Computed values

According to PBEsol+D3, the (100) surface of NaMg2InSe4 (space group I-42m) (9.4 Å film) has an IP of 5.23 eV.